Calculated properties

r2SCAN+rVV10 gives the etch step (*O)3Si(CH3) + HF(g) + HF(g) → (*O)3SiF + CH4(g) + HF(g) (HF replacing CH3, with a second HF as the proton's relay) on α-cristobalite SiO2(101) with 4.9 Si-CH3 per nm² (1.63 nm² cell) a newly formed Si–F bond distance in the product state of 1.58 Å.